Within r²SCAN+SOC, Sr5Ge3 (I4/mcm) is found to have a density of states within about 0.4 eV of the Fermi level of 0.422 states/eV per atom.